First-principles data

Calculations on a Zr atom (bonded to 2 F at 2.04 to 2.15 Å and 5 O at 2.04 to 2.16 Å; bonded to the added F; 1.6 Å into the orthorhombic Hf0.5Zr0.5O2 from the interface) at an O vacancy with added 2 F (charge 0; 0.7 Å into the orthorhombic Hf0.5Zr0.5O2 from the interface) in a stack of orthorhombic Hf0.5Zr0.5O2(100) film on an amorphous SiO2 substrate with r2SCAN ΔSCF on HSE06 geometries (remark: atoms' shifts narrowly missed their lab check; one small model of the interface; the alloy is an ordered stand-in) yield a ΔBE (Zr 3d, same atom, with defect minus without) of 0.59 eV.

With transition-state theory on r2SCAN+rVV10, we obtain for one Kr atom in vitreous LaAlO3 (at one cell's bottleneck, in a ring of 2 Al, 2 La and 4 O atoms, centred 2.11 Å from the nearest atom of the undisturbed glass, closest contact Kr to O 2.54 Å) (remark: not checked against measurements; a learned potential made the glass; bonds of the glass change; a lower path may be missing; uncertain by an order of magnitude or more; a real film may be far more permeable) a log_10 of the 25 °C dilute-gas permeability through that cell, expressed in mol s⁻¹ m⁻¹ Pa⁻¹ of -92.5, a log_10 of the 200 °C dilute-gas permeability through that cell, expressed in mol s⁻¹ m⁻¹ Pa⁻¹ of -63.7 and a log_10 of the 400 °C dilute-gas permeability through that cell, expressed in mol s⁻¹ m⁻¹ Pa⁻¹ of -49.2.

Calculations on Sc on Si's site in Si2N2O (Cmc21) (charge +1, spin 1, about C1 symmetry, nucleus: Si with 1 O at 1.59 Å and 3 N at 1.70 to 1.73 Å, 4.38 Å from the atom with the most spin) with r2SCAN on HSE06 geometries (remark: the isotropic part lacks core polarization) yield an isotropic part of the ²⁹Si hyperfine tensor of 12.6 MHz and an anisotropic part b of the silicon-29 hyperfine interaction (where A∥ = a + 2b) of -0.13 MHz.

With hybrid DFT (HSE06), we obtain for a pair made of F incorporated on the O sublattice and Ga incorporated on the Zr sublattice in m-ZrO2 (charge +1, spin 1/2, on the O site with 3 Zr at a mean 2.09 Å, about C1 symmetry, nucleus: O with 3 Zr at 2.03 to 2.18 Å, 2.91 Å from the atom with the most spin) (remark: a lower, rearranged state exists) an atomic p spin population ρp (PAW sphere) of 0.023 electrons.

With HSE06 on r2SCAN geometries, we obtain for C_As substitutional defect at a 30° Shockley partial with As core in BAs (F-43m, #216) (Burgers vector 1/6⟨112⟩, line along ⟨110⟩, glide plane (111), core structure: glide set, with its core atoms paired along the line, one defect per 13.5 Å of line) (remark: not checked against measurements) a stable q (core site, EF − EV = Eg/2) of -1 e and a lowest-formation-energy charge state in the bulk crystal, EF at midgap of -1 e.

With DFT (LDA), we obtain for Pca2₁ Hf0.75Zr0.25O2 with 6.25% Sr on cation sites, compensated by vacancies on 3.12% of O sites (stress-free, one SQS (Hf23Zr7Sr2O62), homogeneous switching, polar layers become spacers and spacers become polar) (remark: not checked against measurements) a ferroelectric switching energy barrier of 64.5 meV per formula unit, a ΔE(reversed − initial), same dopant site occupancy of 59.0 meV per formula unit and a c-axis spontaneous polarization, half the polarization change on switching of 48.8 μC cm⁻².

Calculations on Ir on Ti's site in rutile TiO2 (P42/mnm) (net spin 0 μB at charge -1 and 1 μB at charge -2) with DD-r2SCAN (remark: depends on the cell's size) yield a configuration coordinate displacement ΔQ for the -1/-2 transition of 2.26 amu^½ Å and a largest atom displacement on changing charge state, -1/-2 of 0.09 Å.

With r2SCAN ΔSCF on r2SCAN+rVV10 geometries, we obtain for a surface O atom (bonded to 2 Hf, and to Cl of the adsorbate; 0.1 Å above the adsorbate-free surface's top heavy atom) beside intact adsorbed Cl2 on bare monoclinic HfO2(001) (coverage 0.95 per nm²) (remark: its lab check passed, but had no case like this; the surface is metastable, as it has a lower form; partly dissociated, with a bond stretched by over 18%; at best metastable, as a reacted form is lower; a bond of the surface opens) a binding energy Eb of the oxygen 1s level with respect to the vacuum level of the surface without adsorbates (calibrated to one measured line) of 536.81 eV, an oxygen 1s core-electron binding energy shift (ΔCEBE) from the same level in the substrate of 0.76 eV, an initial-state O 1s chemical shift referenced to the substrate signal of 1.21 eV and a final-state contribution to the O 1s core-level shift relative to the substrate peak of -0.45 eV.

With harmonic transition-state theory on rev-vdW-DF2, we obtain for the reaction MoO(acac)2* → MoO(acac)* + acac* on Mo(111) (acac: acetylacetonate) (remark: this method missed its lab check on barriers; the saddle has no imaginary mode on a rigid slab; the barrier may be far too high, as the path may not begin at the reactant's lowest pose; DFT didn't follow the whole path) a log₁₀ of the forward rate constant kf (s⁻¹) at 200 °C of 10.0, a log₁₀ of the forward rate constant kf (s⁻¹) at 300 °C of 10.4, a log₁₀ of the forward rate constant kf (s⁻¹) at 400 °C of 10.7 and a log10(k_rev/s⁻¹) at 300 °C, per site at unit coverages of 6.2.

Calculations on a wurtzite-type AlN(0001) capacitor with O-terminated RuO2(101) electrodes at zero bias (8 cation planes thick, rutile RuO2 strained to fit the film, single domain, polarized from bottom to top, with one N vacancy in the outermost layer at the top interface, one per 50 Å², neutral cell, planes counted from the interface that the polarization points away from) with r2SCAN+rVV10 (remark: not checked against measurements; an electrode reconstructed) yield a Fermi-level density of states of cation layer 7 of 0.0030 per eV per cation and a Fermi-level density of states of cation layer 8 of 0.016 per eV per cation.

Calculations on an O vacancy with one H 2.1 Å away (charge 0; as H on metal; the missing O was bonded to 2 Ga; the metals nearest to the vacant site are Ga at 1.2 Å, Ga at 2.2 Å, Ga at 3.2 Å, Ga at 3.5 Å and Ga at 3.5 Å) in amorphous-phase Ga2O3 with LAK on r2SCAN geometries (remark: not checked against measurements; a learned potential made the glass; this form is never the stable one in HSE06) yield a standard deviation σ of the entire In, Ga and H hyperfine pattern in ESR of 63.6 mT, a standard deviation of the full EPR spectrum due to In, Ga and H hyperfine splittings excluding the largest-contributing nucleus of 9.8 mT and a fractional spin participation ratio in a supercell of approximately 180 atoms of 0.026.

Calculations on the ligand transfer F* + SnCl4 → Cl* + SnFCl3, which hands Cl to a top Al atom (originally bonded to 6 F) on (01-12) surface of α-AlF3 at its hexacoordinate site (1.92 nm² supercell) with r2SCAN+rVV10 (remark: the saddle may be that of another motion) yield a difference in zero-point energy between the transition state and the adsorbed state (TS minus adsorbed) of -0.04 eV and a zero-point vibrational energy correction to the TS energy, with separated reactants as the zero of energy of 0.01 eV.

Calculations on a pair made of N incorporated on the Se sublattice and P incorporated on the Se sublattice in 2H-WSe2 (2H, lattice fixed at experiment, q = 0, C1) with hybrid DFT (HSE06) yield an average N–W bond length over 3 bonds to the defect N of 1.987 Å and an average P–W bond length over 3 bonds to the defect P of 2.409 Å.

Calculations on Zr(CH3)Cp2 adsorbed on Al-terminated D023-ZrAl3(110) with rev-vdW-DF2 yield an adsorbate net charge from Bader charge analysis of -0.18 e, a Δφ on adsorption at 2.45 nm² per adsorbate of -0.62 eV and a highest adsorbate normal-mode frequency (harmonic approximation) of 3151 cm-1.

Calculations on a Ga atom (bonded to 5 O; 3.61 Å from the defect) at an O vacancy holding one H (charge -1; as H on metal; the missing O was bonded to 2 Ga and 2 Zn; nearest metals Zn at 1.6 Å, Ga at 1.8 Å, Ga at 2.1 Å, Zn at 2.2 Å and Ga at 3.2 Å) in amorphous Ga-Zn oxide (Ga:Zn = 5:1) with DFT (r2SCAN) (remark: not checked against measurements; a learned potential made the glass; metals trap two of the electrons; without the cell's charged background, about 0.2 eV higher per unit of positive charge; with the core hole its sign may differ) yield an initial-state Ga 1s core-level binding energy shift relative to the Ga average in the defect-free film of -0.50 eV and a change in the atom's initial-state Ga 1s binding energy on introducing the defect of -0.11 eV.

Calculations on the reaction Ir(C2H4)2(acac)* → Ir(CH3C(O)CC(CH3)O)(C2H4)2* + H* on Ir(111) precovered with 2.5 acac per nm² (1.61 nm² cell, acac: acetylacetonate) with harmonic transition-state theory on r2SCAN+rVV10//rev-vdW-DF2 (remark: the same calculation in rev-vdW-DF2 missed its lab check on clean surfaces' barriers; the barrier may be far too high, as the path may not begin at the reactant's lowest pose; any barrier to entering the layer is left out; may be too fast, as any rise to the separated fragments isn't counted) yield a log10 of the reactive sticking coefficient at 300 °C, neglecting site blocking by the layer of -5.0.